{"formula": "hydroxylated wz-ZnO(0001) (5.6 μ-OH nm⁻²)", "case": "surface Zn atom (bonded to 3 O, and to O of the adsorbate; 1.4 Å below the adsorbate-free surface's top heavy atom) beside intact adsorbed iPrOH, coverage 0.92 per nm²", "xc": "r²SCAN ΔSCF on r²SCAN+rVV10 geometries", "remark": "the slab has an unscreened polarization field; at best metastable, as a reacted form is lower; a bond of the surface opens", "final-state term of ΔEB(Zn 2p3/2) relative to the substrate peak [eV]": 0.14}